DFT results

Na₃Zn₂AuO₆ (space group C2/m) by DFT-r2SCAN => E_f -1.29 eV atom⁻¹
MgRh2Si (space group P4/mmm) by DFT-r2SCAN => ρλ product along the least favorable axis 19.1 ×10⁻¹⁶ Ω m²